Calculated properties

crystal	space group	case	theory	remark	result
Ru(0001) covered by a quarter monolayer of hcp-hollow O in a (2×2) structure	-	band of the C-C stretch of CH bonded to two C and Pt (mixed with the bend of CH bonded to two C and Pt; the 2nd highest in wavenumber of 3 such; 2 modes per cell) at the reacting site after the step Pt(MeCp)Me3 → Pt(MeCp)Me2* + Me*, 1.0 nm² surface cell	r2SCAN+rVV10	the product may have lower forms	mean length of the stretching bonds 1.424 Å; Cartesian force constant between the bond's two atoms (along the bond) 27.2 eV/Å²; share of the named motion in the band 75 %
isolated Nb adatom at the A-type step (square microfacet) of Al(111)	-	-	transition-state theory on PBEsol with r2SCAN+rVV10's prefactor	the same calculation in r2SCAN+rVV10 missed its lab check on barriers; the adatom is metastable, as it's lower once it enters or rearranges the surface; functionals disagree on its spin; the prefactor is assumed, and may be tenfold off; only a scale, as the barrier is under 3 kT	rate per path of descending the step by exchange (25 °C) 2.5e+11 s⁻¹; rate per path of descending the step by exchange (100 °C) 4e+11 s⁻¹; rate per path of descending the step by exchange (250 °C) 6.7e+11 s⁻¹; rate per path of descending the step by exchange (400 °C) 8.9e+11 s⁻¹
dissociation of Ti(CH3)Cl3* into Ti(CH2)Cl3* and H* on the Si-terminated C54 TiSi2(111) surface precovered with 10.3 Cl atoms/nm²	-	supercell area of 1.36 nm²	harmonic transition-state theory on RPBE//rev-vdW-DF2	the layer has a lower arrangement that the search missed; the surface itself rearranges; counts from the reactant's rearranged layer; the top may be too high, as its layer is in a higher form than the reactant's; may include a further rebuilding of the surface; may be too fast, as any rise to the separated fragments isn't counted	log10 of the reaction probability per collision from the gas (300 °C, if the layer doesn't block it) -29.2
amorphous HfO2 with 6.7 OH groups/nm²	-	Ge atom (in Cl3Ge; bonded to 3 Cl, and to O of the surface) of reacted GeCl4 (split into Cl3Ge (on O) and Cl (on Hf)), surface coverage 0.84 nm⁻²	PBEsol ΔSCF on r2SCAN+rVV10 geometries	not checked against measurements; one small patch, and a learned potential made the glass; a 3p hole stands in for the 3d one; other products may be lower	core-level Ge 3d5/2 binding-energy shift (relative to Ge bonded to 4 Cl in gaseous GeCl4) -2.14 eV
P substituting for Si near the interface between SiO2 and Si(001)	-	located in Si, interface 1 at a distance of 2.7 Å	TASK	one site in one model; shallow levels aren't counted; includes a wider rearrangement of the stack	stable charge with the Fermi level at the VBM of Si 1 e; stable charge with the Fermi level at the CBM of Si 0.00 e
Fe/Au(100), single adatom at a close-packed step	-	-	transition-state theory on RPBE with r2SCAN+rVV10's prefactor	the same calculation in r2SCAN+rVV10 missed its lab check on barriers	rate per path of hopping on the terrace (25 °C) 0.0032 s⁻¹; rate per path of hopping on the terrace (100 °C) 3.6 s⁻¹; rate per path of hopping on the terrace (250 °C) 11000 s⁻¹; rate per path of hopping on the terrace (400 °C) 930000 s⁻¹
an extra Rh atom in hydrogenated amorphous carbon (a-C:H) with 36% H	-	charge 0, mean over cells' lowest sites	DFT-r2SCAN	the glass is a bond-switching model	Bader charge of Rh 0.32 e; net spin moment 1 μB
h-BN	-	C_N-Be_B, at the measured lattice, charge +1, spin 1/2, about Cs symmetry, nucleus: Be with 3 N at 1.67 to 1.88 Å and 1 C at 1.75 Å, part of the defect, 1.67 Å from the atom with the most spin	DFT-HSE06	-	net p spin on the atom (in its PAW sphere) 0.017 electrons
Nb	Im-3m, No. 229	Sb solute	PBEsol on r2SCAN geometries	the same calculation in r2SCAN missed its lab check on differences between solutes	equilibrium activation energy of diffusion by vacancies, from its most stable site 3.24 eV
perovskite BaZrO3:Ga,F (1 Ga_Zr + 1 F_O per 8 f.u.)	-	lowest-energy configuration found, zero stress, space group P4, pseudocubic axes with a ≤ b ≤ c	r2SCAN+rVV10	this method missed its lab check; functionals disagree on whether it's polar	soft-mode frequency along a 119 cm-1; soft-mode frequency along b 119 cm-1; soft-mode frequency along c 115 cm-1; soft-mode share of the ionic permittivity along a 0.29; soft-mode share of the ionic permittivity along b 0.29; soft-mode share of the ionic permittivity along c 0.46
diamond cubic Si	-	Pt_Si-As_Si, μ_tot(q = +1) = 0 μB, μ_tot(q = 0) = 1 μB	HISS	from an extrapolated curve; such barriers missed their lab check, and real ones can be far lower	classical capture barrier from the configuration-coordinate curves (electron capture at charge +1) 0.59 eV; classical capture barrier from the configuration-coordinate curves (hole capture at charge 0) 0.58 eV
the gas-phase ligand exchange MoO2Br2 + Ga(CH3)3 → MoO2(CH3)Br + Ga(CH3)2Br	-	-	ωB97M-V//ωB97X-D3(BJ)	not checked against measurements	activation enthalpy at 298 K (from separated reactants, singlet path) 2.1 kJ/mol
F occupying the oxygen site in amorphous 1:1:4 In-Ga-Zn oxide	-	O site, d(Ga–O) = 1.85, 1.85 Å and d(Zn–O) = 1.92 Å in the defect-free cell	DFT-HSE06	a learned potential made the glass; not checked against measurements; one site in one model	Fermi level, counted upwards from the conduction band minimum, at which the ion takes two electrons and parts into a neutral O vacancy and a distant ion (charge +1) 0.67 eV
bare Ge(100), with buckled dimers (p(2×2))	-	C atom (in C6H18HfN3; bonded to 3 H and N; one of 6 alike) of the adsorbed product of the step Hf(NMe2)4 → Hf(NMe2)3* + NMe2*, coverage 0.78 per nm²	HSE06 ΔSCF on r2SCAN+rVV10 geometries	not checked against measurements; the product may have lower forms	core-level C 1s binding-energy shift (relative to C bonded to 3 H and N in gaseous Hf(NMe2)4, a mean over 8 such atoms) -0.31 eV
monoclinic ZrO2	P21/c, No. 14	Sr_Zr, charge -1, spin 1/2, about C1 symmetry, nucleus: O with 1 O at 2.09 Å and 4 Zr at 2.20 to 2.44 Å, 2.09 Å from the atom with the most spin	r2SCAN on HSE06 geometries	this charge is never the stable one; in a test radical the isotropic part was over 25% off the all-electron value	isotropic ¹⁷O hyperfine coupling a -96.7 MHz; axial ¹⁷O hyperfine coupling b (A∥ = a + 2b) -66.1 MHz
2×1-reconstructed clean Ge(001)	-	reaction Pb (adatom) + Ge (top layer) → Pb (top layer) + Ge (adatom) (an adatom's exchange into the top layer), 2.56 nm² supercell	RPBE//r2SCAN+rVV10	not checked against measurements	reaction energy 0.24 eV
Mo	Im-3m, No. 229	Ru-S complex formed by replacing two Mo atoms with one Ru and one S, 108 sites, pair separation 3.00 Å, site-to-site distance 2.73 Å, zero shared host neighbours	RPBE on rescaled r2SCAN geometries	the same calculation in r2SCAN missed its lab check on indium's pairs in Cu and Ag	binding energy (positive if they attract) 0.323 eV
alpha-Al2O3	R-3c, No. 167	W_Al, μ_tot(q = +2) = 1 μB, μ_tot(q = +1) = 2 μB	DFT-r2SCAN	a lower state was found	mass-weighted displacement ΔQ between the charge states (+2/+1) 1.16 amu^½ Å; largest displacement of an atom between the charge states (+2/+1) 0.13 Å
α-cristobalite SiO2(101) surface with 4.9 OCH3 groups per nm²	-	N atom (in NH2; bonded to 2 H, and to C of the surface; accepting an H bond from O, donating an H bond to O) of reacted NH3 (split into CH5N (with CH3 from the slab, with no bond to the surface) and H (on O)), surface coverage 0.61 nm⁻²	r2SCAN ΔSCF on r2SCAN+rVV10 geometries	its lab check passed, but had no case like this; other products may be lower	core-level N 1s binding energy (from the vacuum level of the adsorbate-free surface, calibrated to one measured line) 404.41 eV
W(110)-(2×1)-O with O in threefold hollows at half-monolayer coverage	-	band of the umbrella of CH3 bonded to Si (3 modes per cell) at the reacting site after the step SiMe3(NMe2) → SiMe3* + NMe2*, 1.1 nm² surface cell	rev-vdW-DF2	not checked against measurements; the product may have lower forms	infrared intensity (per cell, field normal to the surface) 11 km/mol
A-La2O3	-	Ge_La-Al_La, charge 0, spin 1/2, about C1 symmetry, nucleus: La with 7 O at 2.34 to 2.76 Å, 3.8 Å from the atom with the most spin, mean of 2 alike	DD-PBE0 on HSE06 geometries	this charge is never the stable one; the isotropic part lacks core polarization	isotropic ¹³⁹La hyperfine coupling a 28.3 MHz; axial ¹³⁹La hyperfine coupling b (A∥ = a + 2b) 2.11 MHz
NH-terminated TiN(111) (1 ML of NH on the sites of the next N layer)	-	O atom (bonded to C) of intact adsorbed CO, surface coverage 1.08 nm⁻²	PBEsol ΔSCF on r2SCAN+rVV10 geometries	not checked against measurements; an idealized termination; a bond of the surface opens; the hole is probably overscreened in this small cell	core-level O 1s binding-energy shift (relative to O bonded to C in gaseous CO, after adding the adsorbate-free surface's work function) -6.55 eV
indium-doped ZrO2 in the polar Pca2_1 phase, In on 6.25% of cation sites with compensating V_O on 1.56% of O sites	-	biaxially strained (+2%) (001) film, single Zr30In2O63 SQS, coherent polarization reversal, O-crossing path through Pbcm (cation planes traversed)	DFT-r2SCAN	not checked against measurements	switching barrier 167.6 meV per formula unit; energy of the reversed state relative to the start, with the dopants left in place 11.5 meV per formula unit; spontaneous polarization (half the charge switched along c) 72.1 μC/cm²
ordered Mg0.5Zn0.5Se	P-4m2, No. 115	W_Zn, ordered phase of the alloy	r2SCAN+rVV10	-	distance from the W atom to its nearest neighbour, Se (charge 0) 2.50 Å; displacement of the W atom from the lattice site (charge 0) 0.40 Å; distance from the W atom to its nearest neighbour, Se (charge -1) 2.57 Å; displacement of the W atom from the lattice site (charge -1) 0.62 Å